formula & space group & case & method & remark & result \\
\hline
Ag (silver) & No. 225 & Ti on Ag's site at the 1/2⟨110⟩ edge dislocation, slip vector 1/2⟨110⟩ on (111), line sense along ⟨112⟩, one defect per 9.9 Å of dislocation length & RPBE on PBEsol geometries & the same calculation in r2SCAN missed its lab check; only the best place tried, as it's hardly bound or is repelled & binding energy to the dislocation (positive if they attract) -0.01 eV \\
clean (111) surface of Cu₂O & - & surface Cu atom (bonded to 2 O; 0.7 Å below the adsorbate-free surface's top heavy atom) beside reacted GaMe3 (split into C2H6Ga (on O) and CH3O (with O from the slab, with no bond to the surface)), 0.81 nm⁻² coverage & r2SCAN on r2SCAN+rVV10 geometries & another termination may be more stable; the surface is metastable, as it has a lower form; includes a rearrangement of the slab; other products may be lower & Bader charge of Cu (ground state) 0.58 e; Bader charge of Cu (with the core hole, counting its charge) 1.12 e \\
SiCl₂(ads) on (Co,Si)-terminated CoSi(100) with O preadsorbed at 10.2 nm⁻² & - & surface cell area 1.17 nm² & RPBE//rev-vdW-DF2 & the same calculation in rev-vdW-DF2 missed its lab check on clean surfaces; the surface itself rearranges; the layer rearranges into a lower form than its reference; may include a further rebuilding of the surface & adsorption energy (negative if bound) -1.18 eV; change in adsorption energy from the clean surface (positive if weaker) 0.37 eV \\
O₂* → 2 O* on Rh(211) with 1.7 nm⁻² of preadsorbed hexafluoroacetylacetonate & - & 1.78 nm² cell, hfac: hexafluoroacetylacetonate & harmonic transition-state theory on RPBE//rev-vdW-DF2 & the layer has a lower arrangement that the search missed; the search may have missed a lower arrangement of the layer; any barrier to entering the layer is left out & log10 of the reaction probability per collision from the gas (300 °C, if the layer doesn't block it) 0.0 \\
TaCl₅* on Al-terminated Al₃Ta(110) precovered by CH₃CH(CH₂)CH₃* at 3.6 nm⁻² & - & surface cell area 1.4 nm² & rev-vdW-DF2 & the layer rearranges into a higher form than its reference, and a lower one may exist & net Bader charge on the adsorbate -1.81 e; work function change on adsorption 0.52 eV; highest harmonic wavenumber of the adsorbate 297 cm-1 \\
4H-SiC (P63mc) with V on 1.56% of the Si sites (7.6×10²⁰ cm⁻³) & - & periodic array of neutral dopants, site beside 4 C (quasi-cubic), at the undoped r2SCAN lattice, site symmetry m, no spin-orbit coupling & TASK on r2SCAN geometries & not checked against measurements; another form is close in energy, and other methods may prefer it & calculated mean energy of the third-lowest majority-spin impurity band in the gap (above the valence band edge) 2.86 eV; calculated bottom of the third-lowest majority-spin impurity band in the gap (above the valence band edge) 2.73 eV; calculated top of the third-lowest majority-spin impurity band in the gap (above the valence band edge) 2.96 eV; filling of the third-lowest majority-spin impurity band in the gap 0.0 %; share on V of the third-lowest majority-spin impurity band in the gap 58 %; share on V's neighbors of the third-lowest majority-spin impurity band in the gap 11 % \\
amorphous HfO₂/monolayer WS₂ stack & - & O atom (bonded to 1 H at 0.96 Å and 2 Hf at 2.09 to 2.26 Å; bonded to the added H; 1.3 Å into the amorphous HfO2 from the interface) at interstitial H (charge +1; 0.5 Å into the amorphous HfO2 from the interface) in a stack & r2SCAN ΔSCF on HSE06+D3(BJ) geometries & atoms' shifts narrowly missed their lab check; one small model of the interface & core-level O 1s binding-energy shift (relative to the same atom without the defect) 2.37 eV \\
Si-H cleavage, Si(GeH₃)₃-H cluster for SiGe, HF with H₃O⁺, aqueous & - & 1 M pre-complexed etchant, +3 explicit H2O, direct reaction, no adduct formed & ωB97M-V/C-PCM//B3LYP-D4 & this method missed its lab check & Gibbs energy barrier at 25 °C (largest rise from the reactants or any minimum reached first) 128.2 kJ/mol; log10 of the Eyring rate per bond in s⁻¹ (25 °C, 1 mol/L of preassociated etchant) -9.7 \\
amorphous In-Ga mixed oxide with a molar In-to-Ga ratio of 1:5 & - & O atom (bonded to 1 In and 2 Ga; 3.16 Å from the defect) at interstitial H (charge +1; as a hydroxyl; nearest metals Ga at 2.4 Å, Ga at 2.5 Å, Ga at 2.9 Å, In at 3.0 Å and Ga at 3.1 Å) & LAK on r2SCAN geometries & such values missed their lab check; a learned potential made the glass; includes a lasting rearrangement of the glass & quadrupole coupling C_Q of ¹⁷O 4.37 MHz \\
bare Ir(111) & - & band of the rock of CH3 bonded to C (mixed with the twist of CH2 bonded to C and Ir; the lower in wavenumber of 2 such; 2 modes per cell) at the reacting site before the step Et* + H* → C2H6 (earlier: C2H6 dissociates at a bond to H), 1.0 nm² cell & DFT (PBEsol) & not checked against measurements & infrared intensity (per cell, field normal to the surface) 2.7 km/mol \\
InP (indium phosphide) & - & Se_{P}-V_{P} associate, charge +1, spin 1/2, about C1 symmetry, nucleus: P with 4 In at 2.55 to 2.56 Å, 2.55 Å from the atom with the most spin & r2SCAN on HSE06 geometries & this charge is never the stable one & net spin on the atom (in its Voronoi cell) 0.074 electrons \\
Rh atom inserted into amorphous Na₂Si₂O₅ & - & charge state q = +1, arithmetic mean over cells & DD-PBE0 on r2SCAN geometries & not checked against measurements; a learned potential made the glass & barrier to migrate 10 Å from its lowest site 2.59 eV \\
surface reaction Al(CH₃CH(CH₂)CH₃)(C5H5)(ad) → Al(C5H5)(ad) + CH₃CH(CH₂)CH₃(ad) on Al-terminated Al₃Ti (110) & - & - & r2SCAN+rVV10//rev-vdW-DF2 & the same calculation in rev-vdW-DF2 missed its lab check; no saddle, as the path falls straight to the products & energy of the proposed path's top above the adsorbed reactant 0.18 eV \\
wurtzite GaN & P63mc & Fe on Ga's site next to Mg on Ga's site, charge 0, spin 2, about Cs symmetry, nucleus: Ga with 4 N at 1.91 to 1.98 Å, 3.21 Å from the atom with the most spin, mean of 2 alike & PBEsol on HSE06 geometries & the sign means little, as η is near 1 & quadrupole coupling eQVzz/h of ⁶⁹Ga 12.5 MHz \\
TaSi₂ (tantalum disilicide) & No. 180 & free-standing 1.61 nm thick (10-10) film, 23 atomic layers, symmetric Si termination, as-cut d12 = 0.66 Å to the subsurface Si layer, T = 300 K, I ∥ [0001] & RPBE on rescaled r2SCAN geometries & not checked against measurements & ballistic conductance per width 5.79 G₀/nm; ballistic conductance per cross-sectional area 0.276 ×10¹⁵ S/m²; ratio to the bulk's ballistic conductance per area 0.828; ratio to the bulk's conductivity (at the same constant relaxation time) 0.295 \\
baddeleyite (zirconia) & - & N_{O}-Fᵢ associate, charge -1, spin 1/2, on the O site with 3 Zr at a mean 2.09 Å, about C1 symmetry, nucleus: Zr with 6 O at 2.08 to 2.32 Å, 1 N at 2.12 Å and 1 F at 2.28 Å, 2.12 Å from the atom with the most spin & HSE06 hybrid DFT & this charge is never the stable one; the isotropic part lacks core polarization & axial ⁹¹Zr hyperfine coupling b (A∥ = a + 2b) -2.85 MHz \\